Computed values

compound  symmetry  system  functional  distance from Sb to its nearest atom (in the bulk, charge 0) [Å]  Löwdin charge of Sb (in the bulk, charge 0) [e]  relaxation volume (in the bulk, charge 0) [Å³]
GaAs  F-43m  Sb on As's site at the As core of the 30° Shockley partial, Burgers vector 1/6⟨112⟩, line along ⟨110⟩, glide plane (111), core structure: glide set, with its core atoms paired along the line, one defect per 16.0 Å of line  DFT-r2SCAN  2.59  0.22  11.3